DFT results

* La3Y3Zn3AlIn2 (Imm2): HSE06 D(E) averaged from about 0.4 eV below to about 0.4 eV above E_F 0.568 states/eV per atom
* tetragonal HfTiMoPt intermetallic (I4/mmm): rev-vdW-DF2 D(E) averaged from about 0.4 eV below to about 0.4 eV above E_F 0.682 states/eV per atom
* orthorhombic Pt4AgCu5 intermetallic (Pmmm): GGA-PBEsol D(E) averaged from about 0.4 eV below to about 0.4 eV above E_F 0.829 states/eV per atom, VRH shear modulus G 65.92 GPa, VRH Young's modulus 178.2 GPa, Poisson's ratio (Voigt–Reuss–Hill average) 0.352, speed of sound (longitudinal, polycrystalline) 4.394 km s⁻¹, polycrystalline transverse sound velocity 2.101 km s⁻¹
* rhombohedral Cr4Te5Se3 (R3): GGA-PBEsol D(E) averaged from about 0.4 eV below to about 0.4 eV above E_F 0.567 states/eV per atom, degree of spin polarisation around E_F -5.67 %, VRH shear modulus G 47.92 GPa, VRH Young's modulus 118.2 GPa, maximum zone-centre phonon frequency ω_max of the modelled cell 268.4 cm^-1, largest on-site spin moment 2.684 μ_B